Simulation summary

crystal  symmetry  case  functional  remark  result
amorphous Ga-Zn oxide (Ga:Zn = 2:1)  -  O atom (bonded to 2 Ga and 2 Zn; 3.93 Å from the defect) at interstitial H (charge +1; as a hydroxyl; nearest metals Zn at 2.4 Å, Zn at 2.5 Å, Ga at 2.6 Å, Zn at 2.7 Å and Ga at 3.0 Å)  HSE06 on r²SCAN geometries  such values missed their lab check; a learned potential made the glass; includes a lasting rearrangement of the glass  quadrupole coupling C_Q of ¹⁷O -2.77 MHz
N vacancy with 2 H atoms added near the interface between Si3N4 and the polar faces of GaN  -  Ga-face (0001) GaN/a-Si3N4 interface 1, 1.5 Å into the Si3N4  HISS  one site in one model; shallow levels aren't counted; the passivant doesn't stay bonded at the defect; the defect moves or rebonds away from this site  stable charge with the Fermi level at the VBM of GaN 3 e; stable charge with the Fermi level at the CBM of GaN -1 e
Fe/W(211) (single adatom)  -  -  transition-state theory on r²SCAN+rVV10 with PBEsol's prefactor  this method missed its lab check on barriers; the slab's magnetism may be an artefact  rate per path of hopping in the easiest direction (25 °C) 540 s⁻¹; rate per path of hopping in the easiest direction (100 °C) 49000 s⁻¹; rate per path of hopping in the easiest direction (250 °C) 8.4e+06 s⁻¹; rate per path of hopping in the easiest direction (400 °C) 1.5e+08 s⁻¹
amorphous SnO2  -  reaction Sn-O + HCl → Sn-Cl + H-O of one molecule with one Sn-O bond, at one 2.22 Å bond picked as typical, with the attacked Sn bonded to 7 O, and the leaving O to 3 Sn at angles of 113° and 139° to the bond  PBE0-D3(BJ) on r²SCAN+rVV10 geometries  a learned potential made the glass  calculated gap of the cell at Γ (before the molecule comes) 2.87 eV
zinc-blende Si0.5Ge0.5  F-43m, no. 216  Ta_Si defect, an ordered alloy, charge 0, spin 1/2, about D2d symmetry, nucleus: Si with 4 Ge at 2.39 to 2.40 Å, 7.87 Å from the atom with the most spin, mean of 8 alike  PBEsol on HSE06 geometries  -  net spin on the atom (in its Voronoi cell) 0.002 electrons
(0001)-oriented hexagonal La2O3 with a hydroxylated surface (OH coverage: 10.0 nm⁻²)  -  band of the bend of OH bonded to three La (the highest in wavenumber of 4 such; one mode per cell) at the reacting site before the step O-H* + O-HfCl3* → (O)2HfCl2* + HCl (earlier: HfCl4 binds at O-H and loses Cl as HCl), 1.2 nm² supercell  rev-vdW-DF2  not checked against measurements; one of several forms of this termination  infrared intensity (per cell, field normal to the surface) 0.3 km/mol
monoclinic HfO2(010) sandwiched between TiN(001) electrodes with an excess of 7.5 O atoms/nm²  -  Ti atom (bonded to 5 N at 2.02 to 2.17 Å and 1 O at 2.15 Å; bonded to the added O; 4.4 Å into the electrode from the electrode's other outer plane) at O on N's site (4.4 Å into the electrode from the electrode's outer plane) in a stack  r²SCAN ΔSCF  atoms' shifts narrowly missed their lab check; one small model of the interface  core-level Ti 2p3/2 binding energy (from the Fermi level, calibrated to one measured line) 455.32 eV; core-level Ti 2p binding-energy shift (relative to the mean line inside the electrode without the defect) 0.17 eV
W2C (ditungsten carbide)  P-31m, no. 162  Ge diffusing by the vacancy mechanism, substitutional on the W site, paired with V_W  PBEsol on r²SCAN geometries  not checked against measurements  solute-vacancy binding energy (positive if they attract) 1.29 eV